DFT results

Nb₂Co₃Al (space group Cmmm, No. 65) by DFT (r2SCAN) -> mean atomic volume 13.1 Å³ per atom
ordered Ga₂BiAs₀.₇₅Sb₀.₂₅ (space group P3m1, No. 156) by DFT (r2SCAN) -> mean atomic volume 28.1 Å³ per atom
CuZrN2 (space group P3m1) by hybrid DFT (HSE06) -> mean atomic volume 12.0 Å³ per atom
GaAlNSb (space group P2/m, No. 10) by DFT (r2SCAN) -> mean atomic volume 21.7 Å³ per atom